crystal, space group, case, theory, remark, result
β-Si3N4(0001) with 6.0 NH2 and 6.0 NH per nm², -, "reaction N-MoF5* + N2H4 → N-MoF4(NHNH2)* + HF (co-reactant's ligand exchange; following N-H* + MoF6 → N-MoF5* + HF; the grafted Mo is bonded to one N of the surface; one surface proton has also moved), 1.50 nm² cell", rev-vdW-DF2//r2SCAN+rVV10, r2SCAN+rVV10 missed its lab check on barriers; a higher saddle may lie on the way; the saddle covers only a later part of the step; the saddle covers only part of the step, reverse barrier height with respect to the products in their adsorbed state 0.48 eV
beta-Ga2O3, C2/m, "Hf_{Ga}-Fe_{Ga} complex, charge +1, spin 5/2, on the Ga site with 6 O at a mean 2.00 Å and the Ga site with 6 O at a mean 2.00 Å, about C1 symmetry, nucleus: Ga with 4 O at 1.83 to 1.86 Å, 3.29 Å from the atom with the most spin", PBEsol on HSE06 geometries, the isotropic part lacks core polarization, isotropic hyperfine parameter a(⁶⁹Ga) 9.52 MHz; Ga-69 dipolar hyperfine constant A_dip (A∥ = A_iso + 2A_dip) 1.01 MHz
bare RuO2(110) surface, -, "ordered monolayer of the thiol C8H18S (R-SH → RS* + H*, R = octyl, H* on a surface anion), 2.55 molecules per nm², 1 per cell", r2SCAN+rVV10 on rev-vdW-DF2 geometries, "not checked against measurements; r2SCAN+rVV10's magnetism here may be an artefact; without spin, though the layer may be magnetic", "average reaction energy per adsorbate (uncoated surface and gas as reference, negative = favourable) -3.12 eV"
N2H4 on clean Ta(110), -, "coverage 0.81 per nm², intact", RPBE, the same calculation in r2SCAN+rVV10 missed its lab check, adsorption energy E_ads (negative = exothermic) -0.97 eV
acid dissociation [Ru(SO4)(H2O)5] ⇌ [Ru(SO4)(OH)(H2O)4]⁻ + H⁺ in water, -, "ligand, in any protonation state: sulfate", ωB97M-V/SMD//B3LYP-D4 with no outer waters and a literature proton hydration energy, this method missed its lab check; the method's mean absolute error on like measurements is 4.1 log units; a structure keeps a stray imaginary mode, pK_a at 25 °C 11.2; standard reaction Gibbs energy at 25 °C 64.0 kJ/mol
hydroxylated (110) face of rutile SnO2 with 4.7 terminal OH and 4.7 bridging OH per nm², -, "reaction O-H* + Ga(NMe2)3 → O-Ga(NMe2)2* + HNMe2 (first ligand exchange), 1.29 nm² cell", r2SCAN+rVV10, sensitive to the slab's thickness, ZPE(separated products) − ZPE(separated reactants) 0.00 eV
monoclinic HfO2, -, "Zr_{Hf}-Sc_{Hf} complex, charge -1, atom: Sc with 7 O at 2.06 to 2.32 Å, part of the defect", PBEsol ΔSCF on r2SCAN geometries, "such values missed their lab check, which had only other elements", Sc 2p binding energy minus that of scandium substituting for hafnium in charge state -1 0.02 eV
the reaction Si3H8* → SiH3SiHSiH3* + H* on Si-terminated tetragonal MoSi2(112) precovered with 2.4 (CH3)3CN per nm², -, 1.65 nm² cell, harmonic transition-state theory on RPBE//rev-vdW-DF2, "the barrier may be too low, as DFT didn't follow the whole path", "log10 of the probability of reaction per impinging gas molecule at 300 °C, provided the layer does not block it -17.0"
N on O's site near the interface of Al2O3 on GaN(0001), -, "1.8 Å into the amorphous Al2O3 from interface 2, the N face, (000-1), of GaN against Al2O3, at a site bonded to 3 Al", HSE06 hybrid DFT, one site in one model, "net magnetic moment (spin only) in charge state 0 1 μ_B; minimum bond length at the N atom (N–Al bond), charge state 0 1.904 Å; IAO partial charge on N (charge state 0) -0.74 e; largest atomic Hirshfeld spin population, on N, charge state 0 0.76 μ_B"
α-cristobalite SiO2(101) with 4.9 single silanols per nm², -, "gain peak (mostly the symmetric C-H stretch of CH3 bonded to Hf) in the infrared difference spectrum (after less before, reacting groups only, field normal to the surface, 20 cm-1 line width) of the step O-H* + Hf(MeCp)2Me(OMe) → O-Hf(MeCp)2Me* + MeOH, 1.6 nm² cell", r2SCAN+rVV10, such values missed their lab check in r2SCAN+rVV10; the product may have lower forms, band position (harmonic approximation) 2972 1/cm
CH adsorbed on Al-terminated γ-TiAl(110) precovered with 15.3 Al per nm², -, 1.37 nm² cell, RPBE//rev-vdW-DF2, the same calculation in rev-vdW-DF2 missed its lab check on clean surfaces, "formation energy referenced to gas-phase CH4 and H2 1.53 eV; E_ads − E_ads(clean surface), positive if weaker 0.40 eV"
3C-SiC, F-43m, "Mn on Si's site, 3C polytype, charge 0, spin 3/2, about Cs symmetry, nucleus: C with 3 Si at 1.87 to 1.89 Å and 1 Mn at 1.97 Å, 1.97 Å from the atom with the most spin, mean of 2 alike", HSE06 hybrid DFT, -, A_iso(¹³C) -22.8 MHz; ¹³C anisotropic hyperfine parameter b (A∥ = a + 2b) -4.86 MHz; integrated spin magnetization in the atom's Voronoi volume -0.179 electrons; local s-channel spin population (PAW-sphere projection) -0.013 electrons; Np↑ − Np↓ in the atom's PAW sphere -0.118 electrons
amorphous indium-zinc oxide (2:1 In:Zn), -, "Zn atom (bonded to 3 O; 3.98 Å from the defect) at interstitial H (charge -1; as H on metal; nearest metals In at 1.7 Å, Zn at 1.8 Å, In at 2.1 Å, In at 3.3 Å and In at 3.4 Å)", LAK on r2SCAN geometries, such values missed their lab check; a learned potential made the glass; usually not the lowest form at this charge, QCC C_Q for Zn-67 51.8 MHz
Pd2Al3, P-3m1, "unsupported (0001) film with a thickness of 3.1 nm, made, 30 atomic layers, both faces Al-terminated and cut 1.02 Å above the next Pd layer", RPBE on rescaled r2SCAN geometries, -, "g(EF), electronic density of states per atom at the Fermi level 0.269 states/(eV atom)"
Al, Fm-3m, "randomly placed Zn atoms on Al sites, 25.0 per 100 lattice sites", LDA on PBEsol geometries, -, "g(EF), electronic density of states per atom at the Fermi level 0.38 states/(eV atom)"
the reaction AlH(CH3)2* → AlH(CH3)* + CH3* on Al/Sc-terminated Al3Sc(111) precovered with 4.3 N(CH3)2 per nm², -, 1.16 nm² cell, RPBE//rev-vdW-DF2, "the barrier may be far too high, as the path may not begin at the reactant's lowest pose; the surface itself rearranges", energy barrier for the surface reaction from the adsorbed initial state 1.83 eV; transition-state energy referenced to the vapor-phase reactant 1.41 eV